Calculated properties

With DFT (r2SCAN), we obtain for an ordered alloy with P on 1 of 16 Ge sites in Ge (germanium) (space group Fd-3m) (neutral Ge15P supercell, space group F-43m, (111)[11-2] shear, all other stress components relaxed) a strain energy at 1.4% shear strain of 0.4 meV per atom, a strain energy at 3.5% shear strain of 2.3 meV per atom, a strain energy at 7% shear strain of 8.7 meV per atom, a strain energy at 10.5% shear strain of 19.1 meV per atom, a strain energy at 14% shear strain of 33.7 meV per atom and a strain energy at 17.5% shear strain of 52.5 meV per atom.
With DFT (r2SCAN), we obtain for orthorhombic Rh2Si (space group Pnma) (Co2Si structure with b < a < c, sheared on the (010) plane in the [001] direction, remaining stresses relaxed to zero) a strain energy at 1.4% shear strain of 0.8 meV per atom, a strain energy at 3.5% shear strain of 4.8 meV per atom, a strain energy at 7% shear strain of 18.8 meV per atom, a strain energy at 10.5% shear strain of 40.5 meV per atom, a strain energy at 12.2% shear strain of 53.5 meV per atom and a strain energy at 14% shear strain of 67.2 meV per atom.